Calculated properties

Compound  Space group  System  Method  Remark  Result
quartz (silica)  P3221  vanadium dopant on a silicon site, charge 0, spin 1/2, about C2 symmetry, nucleus: Si with 4 O at 1.61 to 1.62 Å, 3.18 Å from the atom with the most spin, mean of 2 alike  DD-PBE0 on HSE06 geometries  -  Voronoi spin population of the atom 0.002 electrons
diamond cubic silicon  Fd-3m  pair made of germanium at a substitutional site and iron in an interstitial position (Ge_Si–Fe_i), charge +1, spin 3/2, about Cs symmetry, nucleus: Fe with 9 Si at 2.41 to 2.79 Å and 1 Ge at 2.83 Å, part of the defect and with the most spin  DD-PBE0 on HSE06 geometries  -  Voronoi spin population of the atom 2.533 electrons
zinc-blende SiGe  F-43m  C on Si's site next to a vacancy of Si, an ordered alloy, charge +1, spin 1/2, about Cs symmetry, nucleus: Si with 4 Ge at 2.40 to 2.41 Å, 6.12 Å from the atom with the most spin, mean of 2 alike  PBEsol on HSE06 geometries  sensitive to the k-mesh  Voronoi spin population of the atom 0.011 electrons
β-Si3N4  P63/m  vacancy of N next to interstitial H, charge +1, spin 1/2, on the N site with 3 Si at a mean 1.73 Å, about Cs symmetry, nucleus: Si with 1 H at 1.54 Å and 3 N at 1.70 to 1.71 Å, 3.38 Å from the atom with the most spin  DD-PBE0 on HSE06 geometries  this charge is never the stable one  Voronoi spin population of the atom 0.083 electrons
4H-silicon carbide  -  pair made of an oxygen dopant on a carbon site and a phosphorus dopant on a silicon site (OC–PSi), 4H polytype, charge +2, spin 1/2, on the hexagonal site of C and the quasi-cubic site of Si, about Cs symmetry, nucleus: Si with 4 C at 1.86 to 1.91 Å, 2.9 Å from the atom with the most spin, mean of 2 alike  hybrid DFT (HSE06)  -  Voronoi spin population of the atom 0.028 electrons; spin-up minus spin-down s occupation in the atom's PAW sphere 0.004 electrons; site-projected net spin of p character (PAW sphere) 0.010 electrons; Nd↑ − Nd↓ in the atom's PAW sphere 0.005 electrons
monoclinic hafnium oxide  -  pair made of a fluorine dopant on an oxygen site and fluorine in an interstitial position (F_O–F_i), charge +1, spin 1/2, on the O site with 3 Hf at a mean 2.08 Å, about C1 symmetry, nucleus: Hf with 7 O at 2.06 to 2.20 Å, 2.16 Å from the atom with the most spin  PBEsol on HSE06 geometries  a lower, rearranged state exists  Voronoi spin population of the atom -0.011 electrons
HZO  Pc  hydrogen in an interstitial position (H_i), polar orthorhombic phase, Hf and Zr in alternate (001) planes, charge 0, spin 1/2, about C1 symmetry, nucleus: Zr with 7 O at 2.03 to 2.29 Å, 3.55 Å from the atom with the most spin  DD-PBE0 on HSE06 geometries  this charge is never the stable one  Voronoi spin population of the atom 0.008 electrons